Calculated properties

According to phonons alone in PBEsol, with the spins held in order, at 300 K, CoNiPt2 (space group P4/mmm, no. 123) has a phonon-limited electron mean free path at room temperature of 29.9 nm and a ρph(300 K) of 4.22 μΩ cm.

At the phonons alone in PBEsol, with the spins held in order, at 300 K level, GdIr (space group Cmcm, no. 63) shows a phonon-limited electron mean free path at room temperature of 21.7 nm and a ρph(300 K) of 33.28 μΩ cm.

At the phonons alone in PBEsol, with the spins held in order, at 300 K level, Mn6Co5Ge (space group Cmmm, no. 65) shows a phonon-limited electron mean free path at room temperature of 11.7 nm and a ρph(300 K) of 22.71 μΩ cm.

At the phonons alone in PBEsol, with the spins held in order, at 300 K level, NbMn2Ni9 (space group P4/mmm) shows a phonon-limited electron mean free path at room temperature of 11.6 nm and a ρph(300 K) of 19.62 μΩ cm.

According to phonons alone in PBEsol, with the spins held in order, at 300 K, Fe4Pt (space group I4/m, no. 87) has a phonon-limited electron mean free path at room temperature of 37.9 nm and a ρph(300 K) of 4.22 μΩ cm.

At the phonons alone in PBEsol, with the spins held in order, at 300 K level, FePt8 (space group P-1, no. 2) shows a phonon-limited electron mean free path at room temperature of 5.9 nm and a ρph(300 K) of 21.55 μΩ cm.

At the phonons alone in PBEsol, with the spins held in order, at 300 K level, Fe3Rh (space group Fm-3m, no. 225) shows a phonon-limited electron mean free path at room temperature of 19.9 nm and a ρph(300 K) of 7.51 μΩ cm.

At the phonons alone in PBEsol, with the spins held in order, at 300 K level, GdRh4B4 (space group P4_2/nmc, no. 137) shows a phonon-limited electron mean free path at room temperature of 2.1 nm and a ρph(300 K) of 73.85 μΩ cm.